DFT results

Compound, Symmetry, System, Functional, Remark, Result
TaMnFeSn intermetallic, No. 216, "(110) slab, 10.7 Å thick film", r2SCAN+rVV10, -, total magnetic moment per atom 1.2 Bohr magnetons per atom
CaLa2Ni4Ga2 intermetallic, No. 12, "(001) slab, 8.0 Å thick film", r²SCAN, -, mean distance to the closest neighbouring atom 2.558 Å; height difference between the highest and lowest nuclei in the film 6.172 Å; minimum atomic pair distance r_min 2.418 Å
zirconium gold germanide ZrAuGe2, No. 129, -, TM, -, D(E) averaged from about 0.4 eV below to about 0.4 eV above E_F 0.445 states/eV per atom
pyrite-type palladium dinitride, No. 205, "Ru_Pd defect, 1 out of 16", HSE06, -, calculated ε(lowest unoccupied) − ε(highest occupied) 0.000 eV
LiFeC2O6, No. 148, -, TASK, not the ground state, highest spin magnetic moment among all atomic sites 4.289 μ_B
MgTi4InN2, P-6m2, "(11-20) surface, 6.1 Å film", HSE06, doubtful: it includes the strain energy of another functional's geometry, surface energy per unit area 1.9 J/m2
HfPd4Zn5, P4/mmm, "(110) surface, 8.7 Å film", r²SCAN, -, mean distance to the closest neighbouring atom 2.603 Å; height difference between the highest and lowest nuclei in the film 6.722 Å; minimum atomic pair distance r_min 2.534 Å
Zr3Au2Zn4 intermetallic, No. 12, "(001) slab, 21.0 Å thick film", optB88-vdW, -, work function 3.9 eV
radium vanadium niobium oxide Ra2VNbO6, No. 139, "Gd_Ra defect, 1 out of 6", HSE06, not the ground state, total spin magnetic moment of the cell 13.56 μ_B; highest spin magnetic moment among all atomic sites 7.007 μ_B
mercury zinc sulfide HgZn2S3, No. 160, "(11-20) slab, 7.8 Å thick film", HSEsol, -, "calculated direct gap E_g,dir 2.676 eV"
magnesium rhodium cobalt carbide MgRhCo2C, No. 47, "Al_Mg defect, 1 out of 6", r²SCAN, -, D(E) averaged from about 0.4 eV below to about 0.4 eV above E_F 0.508 states/eV per atom; spin polarization P close to the Fermi level -8.17 %; total spin magnetic moment of the cell 13.16 μ_B; highest spin magnetic moment among all atomic sites 1.355 μ_B
magnesium mercury selenide MgHgSe2, No. 8, -, PBEsol, -, G_VRH 14.28 GPa; Young's modulus (Voigt–Reuss–Hill average) 39.03 GPa; Poisson's ratio (Hill) 0.367; longitudinal sound speed in the polycrystalline material 3.427 km s⁻¹; transverse sound velocity v_t of the polycrystalline aggregate 1.573 km s⁻¹; elastic-constant Debye temperature T_D 174.7 K
Y2PdGa intermetallic, No. 225, "neutral Pd_Ga defect, simulation box of 32 atoms", r²SCAN, -, average outward displacement of the defect's nearest neighbors -0.041 Å; maximum atomic displacement in the host lattice 0.090 Å
lithium copper chloride Li3CuCl4, No. 160, "(11-20) slab, 5.7 Å thick film", HSE06, -, surface energy per unit area 0.2 J/m2
Hf4MoPd intermetallic, No. 123, "(110) slab, 9.4 Å thick film", rMS-RPBEl, -, D(E) averaged from about 0.2 eV below to about 0.2 eV above E_F 1.171 states/eV per atom
post-perovskite magnesium metagermanate, -, "C_O defect (4-fold site), 1 out of 30", rSCAN, doubtful: it includes the strain energy of another functional's geometry, substitution energy 8.5 eV
bismuth tantalum oxide Bi4Ta2O11, No. 2, "Zr_Ta defect (site 1 of 2), 1 out of 4", r²SCAN, -, substitution energy 0.7 eV
(0001)-oriented gallium monophosphide surface, No. 166, 12.7 Å thick film, r²SCAN, -, mean distance to the closest neighbouring atom 2.320 Å; height difference between the highest and lowest nuclei in the film 10.35 Å; minimum atomic pair distance r_min 2.272 Å
Mn2Ge, P-62m, "(10-10) surface, 16.7 Å film", r²SCAN, -, D(E) averaged from about 0.2 eV below to about 0.2 eV above E_F 0.514 states/eV per atom; spin polarization P close to the Fermi level -42.14 %; highest spin magnetic moment among all atomic sites 3.848 μ_B
lithium thallium bromide Li3Tl2Br5, No. 12, "neutral V_Li defect (4-fold site), 30-atom supercell, referenced to the pure elements", r2SCAN+rVV10, doubtful: it includes the strain energy of another functional's geometry, formation enthalpy 4.1 eV
indium tin bismuth antimonide In4Sn4BiSb3, No. 215, -, PET-OMat-S (machine-learned potential), -, G_VRH 3.64 GPa; Young's modulus (Voigt–Reuss–Hill average) 10.53 GPa; highest phonon frequency at q = 0 for the cell used in the calculation 103.0 cm^-1; Poisson's ratio (Hill) 0.446; longitudinal sound speed in the polycrystalline material 2.470 km s⁻¹; transverse sound velocity v_t of the polycrystalline aggregate 0.771 km s⁻¹
scandium ruthenium selenide Sc6RuSe2, No. 189, -, PBEsol, -, volume 19 Å^3/atom
HfZrS3Te, No. 10, "Sb_Hf defect (4-fold site), 1 out of 4", LDA, doubtful: it includes the strain energy of another functional's geometry, substitution energy 3.9 eV
BaPbZr2O6, R3, -, r²SCAN, -, calculated density 6.367 g/cm³; mean distance to the closest neighbouring atom 2.160 Å; lattice parameter a 5.708 Å; lattice constant c 17.27 Å; average distance from Pb to its 3 nearest neighbors 2.372 Å; average distance from Ba to its 3 nearest neighbors 2.586 Å